## AlGa2Zr (I-4m2)
r2SCAN results
states at the Fermi level per eV per atom of its element (Zr 4d): 0.61
states at the Fermi level per eV per atom of its element (Ga 4s): 0.017
states at the Fermi level per eV per atom of its element (Ga 4p): 0.13
states at the Fermi level per eV per atom of its element (Al 3p): 0.13